Simulation summary

AuAl2 (No. 225), W diffusion via vacancies, substituting for Al, as a complex with a vacant Al site by r²SCAN => Q_Bader(W), lowest-energy state -0.83 e, m_W, lowest-energy state 0 μB, relaxation volume in the lowest-energy state -2.5 Å3, shortest W-Al distance in the lowest-energy state 2.66 Å, shortest W-Au distance in the lowest-energy state 2.99 Å
O₂Ge-back-bonded Ge dangling bond near the GeO2/Ge(001) interface of model 2, 1.1 Å into the amorphous GeO2 from interface 1, total charge 0, reaction: Ge• + HCl → Ge-Cl + H by HSE06 (remark: one path at one site in one model; the released atom ends up bonded, not free; may include a change elsewhere in the stack; not checked against measurements) => ETS relative to neutral DB + HCl(g) 0.75 eV
monoclinic Ga2O3, Rh-for-Ga substitution, charge +2, spin 1, on the Ga site with 6 O at a mean 2.00 Å, about Cs symmetry, nucleus: Ga with 6 O at 1.91 to 2.10 Å, 3.12 Å from the atom with the most spin, mean of 2 alike by r²SCAN on HSE06 geometries (remark: the isotropic part lacks core polarization; in a test radical the isotropic part was over 25% off the all-electron value) => isotropic hyperfine parameter a(⁶⁹Ga) -13.7 MHz, ⁶⁹Ga anisotropic hyperfine parameter b (A∥ = a + 2b) 0.31 MHz
an O vacancy in amorphous InGaZnO4, 168-atom sample no. 8 by HSE06 + transition-state theory with r²SCAN prefactors (remark: a learned potential made the glass; not checked against measurements; corrected for the glass's own relaxation; a lower path may be missing) => log₁₀(D₀ / cm² s⁻¹) for charge state +2, 100–400 °C -1.9
amorphous multicomponent oxide with In, Ga and Zn cations in a mole ratio of 3:2:1, O atom (bonded to 2 In and 1 Ga; 3.22 Å from the defect) at interstitial H (charge -1; as H on metal; nearest metals In at 1.8 Å, In at 2.2 Å, Ga at 3.0 Å, Zn at 3.6 Å and In at 3.7 Å) by HSE06 on r²SCAN geometries (remark: such values missed their lab check; a learned potential made the glass; usually not the lowest form at this charge; includes a lasting rearrangement of the glass) => ¹⁷O C_Q 5.52 MHz
c-SrTiO3:F (Pm-3m) with F_O on 2.08% of O sites, 1.0×10²¹ cm⁻³, regularly spaced neutral dopants, constrained to the pristine r2SCAN cell, no SO coupling by HSE06 on r²SCAN geometries (remark: not checked against measurements) => computed bandgap of the undoped material 3.306 eV
outward hydrogen transport at the (110)-oriented molybdenum surface, 10.7 H/nm² adlayer (6/cell), weakest-bound atom, 2.15–4.3 Å deep → subsurface ≤ 2.15 Å deep, most stable site of each range, rest on the surface by BEEF-vdW on rescaled rev-vdW-DF2 geometries (remark: not checked against measurements; not the effective barrier, as the route passes a lower minimum that would trap the atom) => transition-state energy relative to the initial state, excluding zero-point energy 0.32 eV
clean Si0.25Ge0.75(001)-2×1, band of the wag of SiH2 bonded to C and Si (mixed with the rock of CH3 bonded to Si; Si-C stretch of CH3 bonded to Si; one mode per cell) at the reacting site after the step SiH3CH3(g) → SiH2CH3* + H* (at the two atoms of one dimer (bare Si and bare Si)), cell area 2.5 nm² by PBEsol (remark: not checked against measurements; the product may have lower forms) => surface-normal component of the infrared intensity per cell 9.4 km/mol
Ag guest atoms at the symmetric (10-13)[1-210] tilt boundary of hcp Ru, substitutional solute on the Ru site, 1.5 atoms nm⁻² by r²SCAN => shortest Ag–Ru interatomic distance 2.77 Å, Bader charge qB of the Ag impurity -0.10 e, solute-induced expansion normal to the boundary (relative to the clean boundary) 0.04 Å
amorphous In-Ga-Zn oxide (In:Ga:Zn = 1:3:6), O atom (neighbours Zn at 1.93 Å (which has 4 O), Zn at 1.96 Å (4 O), Zn at 1.99 Å (4 O), Zn at 2.04 Å (4 O)), defect-free, quenched sample 6 by r²SCAN (remark: not checked against measurements; a learned potential made the glass) => O 1s BE shift (initial state only) vs. mean O BE of the defect-free film 0.19 eV
HfCp(NMe2)3 adsorbed on a free monolayer of WS2, not dissociated, surface concentration 0.72E14 cm-2 by RPBE-D3//r²SCAN+rVV10 (remark: not checked against measurements) => energy of adsorption, negative when adsorption is favorable -0.86 eV
5-atom Pd cluster on the Pt(111) surface, unreacted adsorbed state by PBEsol (remark: the same calculation in r2SCAN+rVV10 missed its lab check) => energy of the heaped or upright form relative to the flat-lying form 0.86 eV
ZrSiO4 (No. 141), interstitial F atom, most stable configuration on the diffusion path by r²SCAN (remark: a rival form or path lies close; not checked against measurements) => relaxation volume (charge state +1, electron reservoir at the VBM) 8.1 Å3, relaxation volume (charge state +1, electron reservoir at the CBM) 12.6 Å3
reaction SiF3(CH2SiH3) + H2O2 → SiF3(OCH2SiH3) + H2O in aqueous solution, in pure water, 1 M undissociated molecules, continuum solvation only by DLPNO-CCSD(T)/CBS//B3LYP-D4 plus ωB97M-V/SMD solvation (remark: checked against only a few measurements) => reaction free energy at 25 °C -300.7 kJ mol⁻¹
C-type Y2O3, Cu-for-Y substitution, charge +1, spin 1/2, on the Y site with 6 O at a mean 2.28 Å, about C1 symmetry, nucleus: O with 1 Cu at 1.90 Å and 3 Y at 2.29 to 2.41 Å, 3.09 Å from the atom with the most spin by PBEsol on HSE06 geometries => isotropic hyperfine interaction with the oxygen-17 nucleus -1.17 MHz, ¹⁷O anisotropic HFCC A_aniso (A∥ = A_iso + 2A_aniso) -3.71 MHz, CQ(¹⁷O) -6.82 MHz, spin density integrated over the atom's Voronoi cell 0.022 electrons
amorphous indium-zinc oxide (1:2 In:Zn), Zn atom (bonded to 4 O; 3.78 Å from the defect) at an O vacancy holding two H (charge 0; as two H on metals; the missing O was bonded to 1 In and 3 Zn; nearest metals Zn at 1.9 Å, Zn at 2.0 Å, In at 2.1 Å, Zn at 2.7 Å and Zn at 2.9 Å) by r²SCAN (remark: not checked against measurements; a learned potential made the glass; with the core hole its sign may differ) => Zn 1s BE shift (initial state only) vs. mean Zn BE of the defect-free film 0.51 eV, Zn 1s binding energy shift without final-state effects, relative to the same atom in the absence of the defect -0.04 eV
diamond-cubic Ge, substitutional Cd, at the measured lattice, charge -1, spin 1/2, about Cs symmetry, nucleus: Ge with 4 Ge at 2.44 to 2.46 Å, 6.25 Å from the atom with the most spin, mean of 2 alike by r²SCAN on HSE06 geometries (remark: probably depends on the cell's size; sensitive to the k-mesh; the isotropic part lacks core polarization) => ⁷³Ge Fermi contact hyperfine interaction -4.06 MHz, uniaxial part (A∥ − A_iso)/2 of the Ge-73 hyperfine tensor -1.75 MHz
bare Si(001)-(2×1) surface, biaxial strain +3.0%, reaction In (adatom) + Si (top layer) → In (top layer) + Si (adatom) (an adatom's exchange into the top layer), 2.51 nm² surface cell by r²SCAN+rVV10 (remark: not checked against measurements; a bare dimer is flat rather than buckled in some state; on this stretched face a flat dimer may be lower) => reaction energy 0.65 eV
HfZrO4 (Pc), Al on Hf's site, polar orthorhombic phase, Hf and Zr in alternate (001) planes, charge -1, C1 symmetry by HSE06 at r²SCAN's lattice => average distance between the defect Al and its 3 neighbouring O atoms in a supercell of 96 lattice sites sampled at a single k-point 1.928 Å
unsupported (10-10) nanosheet of 6 cation layers taken from the wurtzite polymorph of GaN (P6_3mc), 1 Al_Ga in a bare 2×1 cell of 33 Å², dopants in the first subsurface cation layer by r²SCAN+rVV10 (remark: this method missed its lab check) => E_seg (referenced to the film center, negative if favorable) 0.000 eV per Al
Mg5 adsorbed on single-layer 1T-PtSe2, minimum-energy configuration found, non-reacted with the surface by PBEsol (remark: the same calculation in r2SCAN+rVV10 missed its lab check; rests on an intact structure that is metastable against reacting with the surface; the flat form isn't level) => cluster binding energy per atom vs. separated adatoms on the surface (positive = bound) 0.18 eV, dissociation energy for loss of one atom as an isolated adatom 0.36 eV, per-atom energy with the bulk metal as zero 0.57 eV, average binding energy per atom of the supported cluster, free-atom reference (positive = bound) 1.14 eV, splitting energy into 3-atom + 2-atom adsorbed clusters 0.63 eV
amorphous indium-gallium oxide (1:5 In:Ga), O atom (bonded to 3 Ga; 2.75 Å from the defect) at interstitial H (charge -1; as H on metal; nearest metals Ga at 1.5 Å, Ga at 2.2 Å, Ga at 2.6 Å, Ga at 3.2 Å and Ga at 3.3 Å) by r²SCAN (remark: not checked against measurements; a learned potential made the glass; usually not the lowest form at this charge; without the cell's charged background, about 0.2 eV higher per unit of positive charge; with the core hole its sign may differ) => O 1s BE shift (initial state only) vs. mean O BE of the defect-free film 0.03 eV, O 1s binding energy shift without final-state effects, relative to the same atom in the absence of the defect 0.16 eV
initially bare TiN(100), after adding 8.4 Cl per nm², one impact of a neutral 50 eV Ar atom, θ = 0°, impact point 0.1 Å from the topmost atom, Cl, trajectory 0.10 Å from Cl sitting 2.2 Å above the top and 0.10 Å from top-level Ti, T = 0 K, at the instant of maximum force on the projectile by r²SCAN (remark: not checked against measurements; one trajectory, not a mean) => potential energy referenced to the undisturbed surface and a distant projectile 25.35 eV
O vacancy close to the In0.5Ga0.5As(110)/Al2O3 interface, 2.5 Å into the amorphous Al2O3 from interface 2, the lower (110) face of In0.5Ga0.5As against Al2O3, at a site bonded to 3 Al by HSE06 (remark: one site in one model; one charge is only metastable; not converged with the cell's size; this method missed its lab check; includes rebonding) => vertical charge transition level above the In0.5Ga0.5As VBM (charge +1 → 0) 1.31 eV, Franck-Condon relaxation energy in charge state 0 after the vertical transition from +1 1.97 eV, configuration coordinate displacement ΔQ for the +1/0 transition 7.5 amu^½ Å